DFT results

Q: What does WC give for orthorhombic Al2BP3 [Immm, orthorhombic]?
A: The N(E) within ~0.2 eV of EF is 0.388 states/eV per atom.